Calculated properties

| crystal | space group | system | functional | remark | result |
|---|---|---|---|---|---|
| HfZrO4 | Pc | C on O's site, on the O site with 1 Hf + 2 Zr neighbours at a mean 2.11 Å, net spin 1 μB at charge +1 and 0 μB at charge 0, in a metastable form at charge +1 | HSE06 | one charge is never the lowest (negative U); the host also self-traps holes; such energies were too low in their lab check | vertical luminescence energy for valence-band hole capture, initial defect charge 0 1.90 eV; E$_{abs}$ for hole photoemission to the valence band from q = +1 (vertical) 4.06 eV |
| monoclinic hafnium oxide | P2$_1$/c | complex formed by an interstitial H atom and Si substituting for Hf, net spin 1 μB at charge 0 and 0 μB at charge -1 | HSE06 | one charge is never the lowest (negative U); such energies were too low in their lab check | vertical optical emission energy, conduction band to defect, charge 0 before capture 0.61 eV; vertical photoionisation energy for electron release from charge state -1 5.50 eV |